We ran transition-state theory on optB88-vdW//r2SCAN+rVV10 (no better than guessing on published processes) on the initial uptake of bis(cyclopentadienyl)ruthenium after the inhibitor aniline (100 Pa; a layer with a one-molecule gap in each cell wherever it stays) on bare TiN(100) compared with a-Si3N4 terminated by 4.3 NH2 and 4.3 NH groups per nm² (precursor at 10 Pa) (remark: r2SCAN+rVV10 missed its lab check on sticking probabilities; first steps on ideal surfaces, not a film's selectivity; one patch of a glass that a learned potential made; the slab has a lower form; this approach missed its lab check on selectivity; uptake on TiN(100) is rough) and found that its log₁₀ of the uptake-rate ratio of TiN(100) to Si3N4 at 150 °C is 21.8 and its log₁₀ of the uptake-rate ratio of TiN(100) to Si3N4 at 350 °C is 14.8.